amorphous indium gallium zinc oxide with an atomic ratio of In:Ga:Zn = 5:1:6, Zn atom (bonded to 4 O; to 5 O without the defect; 2.57 Å from the defect) at an O vacancy (charge +2; the missing O was bonded to 2 In and 2 Zn; nearest metals Zn at 1.9 Å, In at 2.2 Å, In at 2.3 Å, Zn at 2.6 Å and Ga at 3.2 Å) by LAK on r2SCAN geometries (remark: such values missed their lab check; a learned potential made the glass) => nuclear quadrupole coupling constant C_Q of ⁶⁷Zn 25.3 MHz
OH-terminated α-cristobalite SiO2(101) with 4.9 single Si-OH groups per nm², band of the symmetric C-H stretch of CH3 bonded to N (2 modes per cell) at the reacting site after the step O-H* + SiMe2(NMe2)2 → O-SiMe2(NMe2)* + HNMe2, cell area 1.6 nm² by r2SCAN+rVV10 (remark: such values missed their lab check in r2SCAN+rVV10; the product may have lower forms) => ω_harm (intensity-weighted mean) 2973 cm-1, anharmonic wavenumber ν̃_anh (Morse approximation) 2847 cm-1, harmonic vibrational frequency upon H-to-D isotopic substitution 2138 cm-1